Calculated properties

Task: estimate the PBEsol ΔSCF on r2SCAN+rVV10 geometries result for a C atom (in C5H13OSi; bonded to 3 H and C; one of 2 alike) of the adsorbed product of the step O-SiMe2(NMe2)* + iPrOH → O-SiMe2(OiPr)* + HNMe2 (earlier: SiMe2(NMe2)2 binds at O-H and loses NMe2 as HNMe2) on α-cristobalite SiO2(101) slab with single (Q3) silanols at a coverage of 4.9 nm⁻² (surface coverage 0.61 nm⁻²) (remark: not checked against measurements; the product may have lower forms).
Answer: core-level C 1s binding-energy shift (relative to C bonded to 3 H and C in gaseous iPrOH) -0.10 eV

Task: estimate the PBEsol ΔSCF on r2SCAN+rVV10 geometries result for a C atom (bonded to 3 H and C; one of 2 alike) of intact adsorbed iPrOH on F-terminated m-HfO2(-111) (18.3 F nm⁻²) (surface coverage 0.76 nm⁻²) (remark: not checked against measurements; the surface is metastable, as it has a lower form; a bond of the surface opens).
Answer: core-level C 1s binding-energy shift (relative to C bonded to 3 H and C in gaseous iPrOH) 0.23 eV

Q: What does r2SCAN ΔSCF on r2SCAN+rVV10 geometries give for a C atom (in C5H4; bonded to 2 C, and to 3 Ru of the surface) of the adsorbed product of the step C5H5* → C5H4* + H* (earlier: Cp is adsorbed alone) on pristine Ru(0001) (surface coverage 0.99 nm⁻²) (remark: not checked against measurements; the product may have lower forms)?
A: The core-level C 1s binding-energy shift (relative to C bonded to H and 2 C in gaseous CpH, 1.35 and 1.46 Å from its heavy neighbours, after adding the adsorbate-free surface's work function) is -1.54 eV, the initial-state part of the C 1s shift (relative to C bonded to H and 2 C in gaseous CpH, 1.35 and 1.46 Å from its heavy neighbours, after adding the adsorbate-free surface's work function) is 2.16 eV and the final-state (screening) part of the C 1s shift (relative to C bonded to H and 2 C in gaseous CpH, 1.35 and 1.46 Å from its heavy neighbours, after adding the adsorbate-free surface's work function) is -3.70 eV.

Task: estimate the RPBE ΔSCF on r2SCAN+rVV10 geometries result for a C atom (bonded to 3 H and C; one of 4 alike) of intact adsorbed SiH3(NiPr2) on Mo(110)-(2×1)-O (θ = 1/2, 3-fold hollow sites) (surface coverage 0.89 nm⁻²) (remark: not checked against measurements; at best metastable, as a reacted form is lower; the hole is probably overscreened in this small cell).
Answer: chemical shift of the carbon 1s binding energy relative to C with 3 H and one C as neighbours in SiH3(NiPr2) vapour after adding the work function of the surface without adsorbate -0.76 eV